Computed values

compound	system	functional	remark	result
low-cristobalite SiO<sub>2</sub>(101) carrying 4.9 single (Q³) SiOH groups per 100 Å²	reaction O-H* + SnCl4 → O-SnCl3* + HCl (first ligand exchange), computational cell spanning 1.63 nm^2	HSE06-D3(BJ)//r2SCAN+rVV10 with a CCSD(T) cluster correction	not checked against measurements	E<sub>ads</sub> before reaction (negative = bound) -0.65 eV; reaction energy from separated reactants to separated products 0.09 eV; reaction energy ΔE<sub>r</sub> before product desorption, referenced to the separated reactants -0.19 eV; volatile by-product desorption energy 0.28 eV
Si(100)-(2×1) with every dimer capped by one NH<sub>2</sub> and one H, the NH<sub>2</sub> groups aligned on one side of the row	reacted CF2 (turned into CHF2 (with H from the slab, on N)), areal coverage of 0.85 per square nanometer	r2SCAN on r2SCAN+rVV10 geometries	other products may be lower	vacuum level (VL) shift due to the adsorbate, referenced to the adsorbate-free surface 0.48 eV